rutile TiO2 with 2 Ti replaced by Ga and 1 oxygen vacancy in a supercell of 8 formula units, lowest arrangement found, (110) film clamped to the lattice of MoO2, space group P1, the ideal rutile cell's axes a ≤ b
functional: PBEsol
remark: the same calculation in PBEsol on the r2SCAN+rVV10 structure missed its lab check; for one orientation of the dopants
electronic contribution to the permittivity along a: 5.46
optical dielectric constant along the b axis: 5.45
ε∞ along c: 6.50

perovskite BaTiO3 with 2 Nb for Ti and 1 Ba vacancy in 8 formula units, lowest arrangement found, stress-free, space group Cm, pseudocubic axes a ≤ b ≤ c
functional: PBEsol
remark: the same calculation in PBEsol on the r2SCAN+rVV10 structure missed its lab check
electronic contribution to the permittivity along a: 5.95
optical dielectric constant along the b axis: 5.95
ε∞ along c: 5.92

Al-doped rutile TiO2 with 1 Al replacing Ti and 1 interstitial H per 8 formula units, lowest arrangement found, (101) film clamped to the lattice of SnO2, space group P1, the ideal rutile cell's axes
functional: LDA
remark: the same calculation in PBEsol on the r2SCAN+rVV10 structure missed its lab check; for one orientation of the dopants
electronic contribution to the permittivity along a: 5.92
optical dielectric constant along the b axis: 5.82
ε∞ along c: 7.28

tantalum-doped, titanium-deficient rutile TiO2 (4 Ta_Ti and 1 Ti vacancy per 12-formula-unit supercell), lowest arrangement found, stress-free, space group Pm, the ideal rutile cell's axes a ≤ b
functional: PBEsol on r²SCAN+rVV10 geometries
remark: this method missed its lab check; the rutile cell can't hold a distortion that may lower it
electronic contribution to the permittivity along a: 6.49
optical dielectric constant along the b axis: 6.51
ε∞ along c: 6.92

rutile TiO2 with 2 Ti replaced by Y and 1 oxygen vacancy in a supercell of 8 formula units, lowest arrangement found, (101) film clamped to the lattice of SnO2, space group P1, the ideal rutile cell's axes
functional: PBEsol
remark: the same calculation in PBEsol on the r2SCAN+rVV10 structure missed its lab check
electronic contribution to the permittivity along a: 5.31
optical dielectric constant along the b axis: 5.29
ε∞ along c: 5.90

rutile TiO2 with 2 Ti replaced by Ga and 1 oxygen vacancy in a supercell of 8 formula units, lowest arrangement found, (110) film clamped to the lattice of RuO2, space group P1, the ideal rutile cell's axes a ≤ b
functional: LDA
remark: the same calculation in PBEsol on the r2SCAN+rVV10 structure missed its lab check; for one orientation of the dopants
electronic contribution to the permittivity along a: 6.17
optical dielectric constant along the b axis: 6.31
ε∞ along c: 7.03

(Mg, Sb) co-doped rutile TiO2 with 1 Mg and 2 Sb on Ti sites in 8 formula units, lowest arrangement found, stress-free, space group Imm2, the ideal rutile cell's axes a ≤ b
functional: PBEsol on r²SCAN+rVV10 geometries
remark: this method missed its lab check
electronic contribution to the permittivity along a: 5.67
optical dielectric constant along the b axis: 5.67
ε∞ along c: 6.33

B1 MgO with 3 substitutional Be on the Mg sublattice per 16-formula-unit supercell, lowest arrangement found, stress-free, space group Cm, pseudocubic axes a ≤ b ≤ c
functional: LDA
remark: the same calculation in PBEsol on the r2SCAN+rVV10 structure missed its lab check
electronic contribution to the permittivity along a: 3.13
optical dielectric constant along the b axis: 3.13
ε∞ along c: 3.13